HISS gives 2H-niobium disulphide in P6₃/mmc (uniaxial strain ∥ [112̄0]: +3%, transverse dimensions constant) an average DOS within approximately ±0.2 eV of the Fermi level of 0.782 states/eV per atom.